Within MACE-MPA-0 (machine-learned potential), substitutional lead on the indium site in 3R-InCuO2 (1-in-7 replacement) is found to have a substitution energy of 1.72 eV.

Cl substituting for O in NaTlO2 [R-3m] (1 in 14) was studied in PBE, where its substitution energy equals 0.90 eV.

Substitutional hafnium on the vanadium site in VYO4 [I41/amd, no. 141] (1-in-6 replacement) was studied in PBEsol, where its substitution energy equals 1.63 eV.

Within PBE, O substituting for N (site 3 of 8) in GeSi2N4 [Pm] (1 in 16) (remark: doubtful: it includes the strain energy of another functional's geometry) is found to have a substitution energy of -0.08 eV.

Substitutional molybdenum on the zirconium site in Ti2Zr [P-6m2, no. 187] (1-in-12 replacement) was studied in PBEsol, where its substitution energy equals 0.09 eV.

Within PBE+D3(BJ), substitutional sulfur on the selenium site (next to 3 Mo) in MoTaSe4 [P-6m2, no. 187] (1-in-16 replacement) is found to have a substitution energy of -0.40 eV.

Within PBEsol, substitutional magnesium on the lutetium site in LuY2LaO6 [P3m1, no. 156] (1-in-4 replacement) (remark: doubtful) is found to have a substitution energy of 4.78 eV.

Substitutional ruthenium on the indium site (next to 1 As and 3 P) in In3P2As [P3m1, no. 156] (1-in-12 replacement) was studied in PET-OMat-S+D3(BJ) (machine-learned potential), where its substitution energy equals 1.66 eV.

Within PBE, substitutional sulfur on the chlorine site in Zn2KBO3Cl2 [R32, no. 155] (1-in-8 replacement) (remark: doubtful: it includes the strain energy of another functional's geometry) is found to have a substitution energy of 3.06 eV.

Within r2SCAN, substitutional tin on the antimony site in CuPt-ordered InAs0.5Sb0.5 (1-in-7 replacement) (remark: doubtful: it includes the strain energy of another functional's geometry) is found to have a substitution energy of 1.00 eV.

Within LDA, Al substituting for Sn (next to 6 As) in Sn4As3P [Pm-3m] (1 in 16) is found to have a substitution energy of -0.26 eV.

Within MACE-MPA-0 (machine-learned potential), Sn substituting for In (site 2 of 3) in In5AlAs4P2 [Pmm2] (1 in 10) is found to have a substitution energy of 0.70 eV.

Within PBE, Li substituting for Mg (site 2 of 2) in Mg4ZrN4 [P-43m] (1 in 16) is found to have a substitution energy of 0.08 eV.

Substitutional tin on the arsenic site (site 3 of 4) in ordered GaP0.2As0.8 [Cm, no. 8] (1-in-12 replacement) was studied in PBEsol, where its substitution energy equals 1.47 eV.

Substitutional arsenic on the sulfur site (next to 3 Mo) in MoTaS2Te2 [P3m1, no. 156] (1-in-8 replacement) was studied in rev-vdW-DF2 (remark: doubtful: the cells may differ in a second way, such as a distortion that only some of them made, so their differences needn't come from the stated change), where its substitution energy equals 1.54 eV.

Substitutional arsenic on the sulfur site in HfOS [P213, no. 198] (1-in-8 replacement) was studied in PBEsol, where its substitution energy equals 3.32 eV.

As substituting for Te (site 2 of 2) in CsRbIn2Te4 [C2] (1 in 16) was studied in PBEsol, where its substitution energy equals 1.65 eV.

Substitutional germanium on the silicon site (next to 2 Mo, 6 Si and 4 Ti) in MoTiSi2 [Pmm2, no. 25] (1-in-16 replacement) was studied in SevenNet-l3i5 (machine-learned potential) (remark: doubtful: it relaxed to a cell whose proportions differ from the given one's by over 8%), where its substitution energy equals 0.30 eV.

Substitutional chlorine on the oxygen site in rutile-type RhO2 (1-in-16 replacement) was studied in PBEsol (remark: doubtful: it includes the strain energy of another functional's geometry), where its substitution energy equals 2.22 eV.

Zn substituting for Li in LiNiO2 [I41/amd] (1 in 8) was studied in PBE, where its substitution energy equals 1.42 eV.

Within PBEsol, substitutional cesium on the barium site (site 1 of 2) in Ti3SrBa2O9 [Amm2, no. 38] (1-in-4 replacement) (remark: doubtful) is found to have a substitution energy of 5.31 eV.

Within PBEsol, substitutional silicon on the gallium site (site 3 of 6) in Ga3N2P [P3m1, no. 156] (1-in-18 replacement) is found to have a substitution energy of -0.16 eV.

Substitutional nitrogen on the oxygen site (next to 1 Fe and 2 Nb) in NbFeO4 [Cmmm, no. 65] (1-in-24 replacement) was studied in PBE, where its substitution energy equals 3.94 eV.

Within PET-OMat-S (machine-learned potential), B substituting for C in SiC [I-4m2] (under +1% of biaxial strain in the (001) plane, 1 in 27) is found to have a substitution energy of 2.01 eV.

Substitutional oxygen on the nitrogen site (next to 1 Ge and 3 Zn) in ZnGeN2 [P3m1, no. 156] (1-in-18 replacement) was studied in r2SCAN+rVV10 (remark: doubtful: it includes the strain energy of another functional's geometry), where its substitution energy equals -2.44 eV.

Substitutional yttrium on the indium site in ordered In0.25Ga0.25Al0.5N [P3m1, no. 156] (1-in-4 replacement) was studied in PBE, where its substitution energy equals -2.77 eV.

Within MACE-MPA-0 (machine-learned potential), B substituting for Si in α-cristobalite SiO2 [P41212] (1 in 8) is found to have a substitution energy of 3.68 eV.

Within PET-OMat-S (machine-learned potential), substitutional antimony on the titanium site in MoTiS2Se2 [P-6m2, no. 187] (1-in-4 replacement) (remark: doubtful: it includes the strain energy of another functional's geometry) is found to have a substitution energy of 4.21 eV.

Substitutional gallium on the titanium site (site 2 of 2) in Ti2FeCuO6 [R3, no. 146] (1-in-8 replacement) was studied in r2SCAN, where its substitution energy equals 4.33 eV.

Within PBE, substitutional gallium on the silicon site (site 6 of 7) in ordered Ge0.3Si0.7 [Cm, no. 8] (1-in-21 replacement) (remark: doubtful) is found to have a substitution energy of 0.45 eV.

Within PBE, substitutional tungsten on the molybdenum site in 2H-MoS2 [P63/mmc, no. 194] (1-in-8 doping, with +0.75% equibiaxial strain parallel to (0001)) (remark: doubtful: it includes the strain energy of another functional's geometry) is found to have a substitution energy of 0.12 eV.

Sn substituting for Pt in HfPtSe4 [P-3m1] (1 in 4) was studied in PET-OMAD-S (machine-learned potential) (remark: doubtful: it includes the strain energy of another functional's geometry), where its substitution energy equals 0.05 eV.